When ordered W$_{0.75}$Mo$_{0.25}$O$_{3}$ in Cm is calculated with LDA (remark: doubtful), the directionally averaged hole effective mass (harmonic mean) is 1.596 m_e.
When Tl$_{2}$SrZn$_{2}$S$_{4}$ in C2/m is calculated with HSE06, the computed electronic band gap is 2.70 eV.
When YIn$_{4}$ in P2$_{1}$/m is calculated with HSEsol, the computed electronic band gap is 0.00 eV.
When halite (table salt) (+2.25% equibiaxial strain in (110), other strain components zero) is calculated with LDA, the effective mass of electrons is 0.38 m_e.
When Nb5W in P4/mmm is calculated with r2SCAN, the mass density is 10.21 g cm⁻³, the average nearest-neighbor distance is 2.820 Å, the lattice constant a is 3.267 Å, the c-axis length is 9.879 Å and the avg. NN distance at the W site (8 neighbors) is 2.802 Å.
When In4Ga2AlAs7 in C2 (+1.6% biaxial strain in the (001) plane) is calculated with HSE06, the computed electronic band gap is 0.69 eV.
When RbPbBi in P63mc is calculated with N12, the ΔH$_{f}$ is -0.13 eV per atom.
When Pt$_{2}$Al in Pnma (under biaxial strain of +1.2% in the (010) plane) is calculated with PBEsol, the DOS within ~0.4 eV of E$_{F}$ is 0.371 states/eV per atom, the strain energy is 3.483 meV/atom and the half-trace of the in-plane stress tensor (compression negative) is 3.101 GPa.
We ran PBEsol+DMFT on InCuFe$_{2}$S$_{4}$ in I$\bar{4}$2m (under biaxial strain of -0.75% in the (001) plane) and found that its maximum PM-phase persistent d-shell moment is 2.869 μB and its largest equal-time local magnetic moment of any d shell is 3.018 μB.
When CsNbN$_{2}$ in Fd$\bar{3}$m is calculated with mBJ, the computed direct band gap is 2.091 eV.
We ran evGW0@r2SCAN on weberite-type La$_{3}$NbO$_{7}$ in Pnma (+2.4% equibiaxial strain in (100), other strain components zero) and found that its computed electronic band gap is 5.07 eV. Experiment gives unstrained La3NbO7 (phase not stated) a band gap of 3.9 eV (powder).
When Ti3Si in Pm-3n (on the lattice of V3Si) is calculated with rev-vdW-DF2, the DOS within ~0.2 eV of E$_{F}$ is 1.120 states/eV per atom.